First-principles data

crystal  space group  functional  result
triclinic Mg2B2O5  -  r2SCAN meta-GGA  rms vibrational amplitude of Mg in the a direction at 298 K 0.075 Å; rms vibrational amplitude of Mg in the b direction at 298 K 0.072 Å; u_rms,∥c(Mg, 298 K) 0.071 Å; rms vibrational amplitude of B in the a direction at 298 K 0.076 Å; rms vibrational amplitude of B in the b direction at 298 K 0.065 Å; u_rms,∥c(B, 298 K) 0.067 Å
Na2NiInF7  Pnma  r2SCAN+U  rms vibrational amplitude of Na in the a direction at 298 K 0.128 Å; rms vibrational amplitude of Na in the b direction at 298 K 0.118 Å; u_rms,∥c(Na, 298 K) 0.165 Å; rms vibrational amplitude of Ni in the a direction at 298 K 0.075 Å; rms vibrational amplitude of Ni in the b direction at 298 K 0.075 Å; u_rms,∥c(Ni, 298 K) 0.087 Å
Sm3TaO7  No. 20  r2SCAN meta-GGA  rms vibrational amplitude of O in the a direction at 298 K 0.100 Å; rms vibrational amplitude of O in the b direction at 298 K 0.085 Å; u_rms,∥c(O, 298 K) 0.078 Å
MnB4  No. 58  r2SCAN meta-GGA  rms vibrational amplitude of Mn in the a direction at 298 K 0.043 Å; rms vibrational amplitude of Mn in the b direction at 298 K 0.038 Å; u_rms,∥c(Mn, 298 K) 0.047 Å; rms vibrational amplitude of B in the a direction at 298 K 0.062 Å; rms vibrational amplitude of B in the b direction at 298 K 0.054 Å; u_rms,∥c(B, 298 K) 0.059 Å
TlYSe2  No. 166  r2SCAN+rVV10  u_rms,∥c(Tl, 298 K) 0.148 Å; square root of the mean-square displacement (MSD) of Tl along an axis normal to c at 298 K 0.149 Å; u_rms,∥c(Y, 298 K) 0.104 Å; square root of the mean-square displacement (MSD) of Y along an axis normal to c at 298 K 0.089 Å; u_rms,∥c(Se, 298 K) 0.100 Å; square root of the mean-square displacement (MSD) of Se along an axis normal to c at 298 K 0.097 Å
MnGaTeO6  C2/c  r2SCAN+U  rms vibrational amplitude of Mn in the a direction at 298 K 0.061 Å; rms vibrational amplitude of Mn in the b direction at 298 K 0.068 Å; u_rms,∥c(Mn, 298 K) 0.064 Å; rms vibrational amplitude of Ga in the a direction at 298 K 0.059 Å; rms vibrational amplitude of Ga in the b direction at 298 K 0.060 Å; u_rms,∥c(Ga, 298 K) 0.081 Å
RbBiTe2  No. 166  r2SCAN+rVV10  u_rms,∥c(Rb, 298 K) 0.140 Å; square root of the mean-square displacement (MSD) of Rb along an axis normal to c at 298 K 0.155 Å; u_rms,∥c(Bi, 298 K) 0.134 Å; square root of the mean-square displacement (MSD) of Bi along an axis normal to c at 298 K 0.122 Å; u_rms,∥c(Te, 298 K) 0.118 Å; square root of the mean-square displacement (MSD) of Te along an axis normal to c at 298 K 0.121 Å
YAlTiO5  No. 55  r2SCAN meta-GGA  rms vibrational amplitude of Ti in the a direction at 298 K 0.054 Å; rms vibrational amplitude of Ti in the b direction at 298 K 0.057 Å; u_rms,∥c(Ti, 298 K) 0.056 Å; rms vibrational amplitude of O in the a direction at 298 K 0.077 Å; rms vibrational amplitude of O in the b direction at 298 K 0.071 Å; u_rms,∥c(O, 298 K) 0.066 Å
CaLa2SnO6  No. 148  r2SCAN meta-GGA  u_rms,∥c(O, 298 K) 0.127 Å; square root of the mean-square displacement (MSD) of O along an axis normal to c at 298 K 0.101 Å
double perovskite Sr2YMoO6  -  r2SCAN+U  rms vibrational amplitude of Sr in the a direction at 298 K 0.088 Å; rms vibrational amplitude of Sr in the b direction at 298 K 0.092 Å; u_rms,∥c(Sr, 298 K) 0.089 Å; rms vibrational amplitude of Y in the a direction at 298 K 0.063 Å; rms vibrational amplitude of Y in the b direction at 298 K 0.065 Å; u_rms,∥c(Y, 298 K) 0.064 Å
NiPdV2O8  P-3m1  r2SCAN+U  u_rms,∥c(O, 298 K) 0.089 Å; square root of the mean-square displacement (MSD) of O along an axis normal to c at 298 K 0.091 Å
In6IrO12  R-3  r2SCAN meta-GGA  u_rms,∥c(In, 298 K) 0.070 Å; square root of the mean-square displacement (MSD) of In along an axis normal to c at 298 K 0.073 Å; u_rms,∥c(Ir, 298 K) 0.056 Å; square root of the mean-square displacement (MSD) of Ir along an axis normal to c at 298 K 0.055 Å; u_rms,∥c(O, 298 K) 0.079 Å; square root of the mean-square displacement (MSD) of O along an axis normal to c at 298 K 0.088 Å
Ba4Mn3HfO12  No. 166  r2SCAN+U  u_rms,∥c(Ba, 298 K) 0.087 Å; square root of the mean-square displacement (MSD) of Ba along an axis normal to c at 298 K 0.075 Å; u_rms,∥c(Mn, 298 K) 0.054 Å; square root of the mean-square displacement (MSD) of Mn along an axis normal to c at 298 K 0.057 Å; u_rms,∥c(Hf, 298 K) 0.054 Å; square root of the mean-square displacement (MSD) of Hf along an axis normal to c at 298 K 0.055 Å
La2OSe2  Pnma  r2SCAN+rVV10  rms vibrational amplitude of La in the a direction at 298 K 0.098 Å; rms vibrational amplitude of La in the b direction at 298 K 0.084 Å; u_rms,∥c(La, 298 K) 0.087 Å; rms vibrational amplitude of O in the a direction at 298 K 0.092 Å; rms vibrational amplitude of O in the b direction at 298 K 0.090 Å; u_rms,∥c(O, 298 K) 0.092 Å
Y2CuB4O10  No. 14  r2SCAN meta-GGA  rms vibrational amplitude of Y in the a direction at 298 K 0.064 Å; rms vibrational amplitude of Y in the b direction at 298 K 0.058 Å; u_rms,∥c(Y, 298 K) 0.055 Å; rms vibrational amplitude of Cu in the a direction at 298 K 0.059 Å; rms vibrational amplitude of Cu in the b direction at 298 K 0.083 Å; u_rms,∥c(Cu, 298 K) 0.058 Å
BaY2Si2O7F2  No. 2  r2SCAN meta-GGA  rms vibrational amplitude of Si in the a direction at 298 K 0.063 Å; rms vibrational amplitude of Si in the b direction at 298 K 0.064 Å; u_rms,∥c(Si, 298 K) 0.064 Å; rms vibrational amplitude of O in the a direction at 298 K 0.083 Å; rms vibrational amplitude of O in the b direction at 298 K 0.086 Å; u_rms,∥c(O, 298 K) 0.080 Å
ordered Mg0.2Cd0.8S  No. 160  r2SCAN+rVV10  u_rms,∥c(Mg, 298 K) 0.124 Å; square root of the mean-square displacement (MSD) of Mg along an axis normal to c at 298 K 0.120 Å; u_rms,∥c(Cd, 298 K) 0.139 Å; square root of the mean-square displacement (MSD) of Cd along an axis normal to c at 298 K 0.138 Å; u_rms,∥c(S, 298 K) 0.123 Å; square root of the mean-square displacement (MSD) of S along an axis normal to c at 298 K 0.122 Å
YCo4B  No. 191  r2SCAN meta-GGA  u_rms,∥c(Y, 298 K) 0.075 Å; square root of the mean-square displacement (MSD) of Y along an axis normal to c at 298 K 0.079 Å; u_rms,∥c(Co, 298 K) 0.068 Å; square root of the mean-square displacement (MSD) of Co along an axis normal to c at 298 K 0.072 Å; u_rms,∥c(B, 298 K) 0.068 Å; square root of the mean-square displacement (MSD) of B along an axis normal to c at 298 K 0.078 Å
rhombohedral Li3Fe2(PO4)3  -  r2SCAN+U  u_rms,∥c(Li, 298 K) 0.147 Å; square root of the mean-square displacement (MSD) of Li along an axis normal to c at 298 K 0.104 Å; u_rms,∥c(Fe, 298 K) 0.072 Å; square root of the mean-square displacement (MSD) of Fe along an axis normal to c at 298 K 0.069 Å; u_rms,∥c(P, 298 K) 0.069 Å; square root of the mean-square displacement (MSD) of P along an axis normal to c at 298 K 0.065 Å
FeTh2Se5  No. 15  r2SCAN meta-GGA  rms vibrational amplitude of Fe in the a direction at 298 K 0.118 Å; rms vibrational amplitude of Fe in the b direction at 298 K 0.116 Å; u_rms,∥c(Fe, 298 K) 0.118 Å; rms vibrational amplitude of Th in the a direction at 298 K 0.088 Å; rms vibrational amplitude of Th in the b direction at 298 K 0.096 Å; u_rms,∥c(Th, 298 K) 0.084 Å
NaZnPO4  No. 14  r2SCAN meta-GGA  rms vibrational amplitude of Na in the a direction at 298 K 0.130 Å; rms vibrational amplitude of Na in the b direction at 298 K 0.139 Å; u_rms,∥c(Na, 298 K) 0.118 Å; rms vibrational amplitude of Zn in the a direction at 298 K 0.106 Å; rms vibrational amplitude of Zn in the b direction at 298 K 0.101 Å; u_rms,∥c(Zn, 298 K) 0.099 Å
MnZr4(PO4)6  R-3  r2SCAN+U  u_rms,∥c(Mn, 298 K) 0.076 Å; square root of the mean-square displacement (MSD) of Mn along an axis normal to c at 298 K 0.127 Å; u_rms,∥c(Zr, 298 K) 0.068 Å; square root of the mean-square displacement (MSD) of Zr along an axis normal to c at 298 K 0.070 Å; u_rms,∥c(P, 298 K) 0.082 Å; square root of the mean-square displacement (MSD) of P along an axis normal to c at 298 K 0.071 Å
Y3(BO3)S3  No. 2  r2SCAN meta-GGA  rms vibrational amplitude of Y in the a direction at 298 K 0.075 Å; rms vibrational amplitude of Y in the b direction at 298 K 0.077 Å; u_rms,∥c(Y, 298 K) 0.079 Å; rms vibrational amplitude of B in the a direction at 298 K 0.080 Å; rms vibrational amplitude of B in the b direction at 298 K 0.076 Å; u_rms,∥c(B, 298 K) 0.078 Å
La3AgSnSe7  No. 173  r2SCAN+rVV10  u_rms,∥c(Se, 298 K) 0.101 Å; square root of the mean-square displacement (MSD) of Se along an axis normal to c at 298 K 0.098 Å